DFT results

K₂PdF₃Br (Amm2) / SevenNet-l3i5 (machine-learned potential) / softest optical mode frequency at q = 0 (negative if unstable) 34.37 cm⁻¹
ZrS3 (P21/m), sheet, 1 layer / HISS / ionization energy 7.01 eV
Pd, (111) slab, 13.4 Å thick layer / LDA / theoretical bandgap 0.00 eV [experiment: bulk Pd (Fm-3m): band gap = 0 eV (a metal, no gap)]
ScMnRh₂ (Fm-3m), (110) slab, 4.4 Å thick layer / PBEsol+DMFT / largest long-lived d-shell local moment in the paramagnetic state 3.822 Bohr magnetons / max. d-shell μ_inst 3.943 Bohr magnetons
Rb₂NaMnH₆ (P-3m1), neutral Mn vacancy (V_Mn), 60-atom host supercell / HSE06 (remark: doubtful: differences from other cells or methods may come from unequal k-meshes, smearings or other settings) / maximum spin magnetic moment on a single atom 2.677 Bohr magnetons
CaAuGa (C2/m), (001) surface, 10.7 Å film / HSEsol / theoretical bandgap 0.00 eV
ordered Ta₀.₅Nb₁.₅Ru (Amm2) / optB86b-vdW / mean atomic volume 16.5 Å³ per atom
GdLa₂O₃ (P-3m1), (10-10) slab, 6.1 Å thick layer / r2SCAN / theoretical bandgap 0.00 eV
Sr₂Mg₅Si₃ (P4mm), neutral Si vacancy (V_Si) (site 2 of 3), 30-atom host supercell / r2SCAN / largest displacement of a host atom 0.089 Å
ordered Sn₀.₄Ge₀.₂Si₀.₄ (P1), substitutional Ga impurity at the Sn site (Ga_Sn) (site 2 of 4), site fraction 1/12 / r2SCAN+SOC (remark: doubtful: it includes the strain energy of another functional's geometry) / energy of substitution -0.07 eV
pyrochlore In₂Si₂O₇, substitutional Pt impurity at the In site (Pt_In), site fraction 1/8 / r2SCAN+D3(BJ)-ATM / total spin moment per cell 1 Bohr magnetons / maximum spin magnetic moment on a single atom 0.525 Bohr magnetons
ordered K₂AgAuSe₁.₅S₀.₅ (Imm2) / MACE-MPA-0 (machine-learned potential) / S-wave velocity of the polycrystalline material 1.698 km s⁻¹ / Debye characteristic temperature from elastic data 185.5 K
VPt₃S₄Se₄ (Pm), two-dimensional (2D) nanosheet, 1L / HSE06+D3 (remark: doubtful) / electron affinity (EA) 5.03 eV
NbCu₂ (P6₃/mmc) / PBEsol / single-crystal elastic constant C33 314.3 GPa / single-crystal elastic constant C44 79.77 GPa / ν_VRH 0.314 / longitudinal wave speed c_L in a polycrystal 5.655 km s⁻¹ / S-wave velocity of the polycrystalline material 2.942 km s⁻¹ / Debye characteristic temperature from elastic data 413.7 K
Ru₃IrCu₂Al₆ (P4/mmm), neutral interstitial O (Oᵢ), 48-atom host supercell / r2SCAN+rVV10 / mean density of states in a window of roughly ±0.4 eV centred on E_F 0.450 states/eV per atom
AgSn₄Se₅ (I4/m) / r2SCAN / cell parameter a 9.356 Å / lattice parameter c 5.850 Å / ρ 6.340 g/cm³ / mean NN distance 2.924 Å / shortest interatomic distance d_min 2.924 Å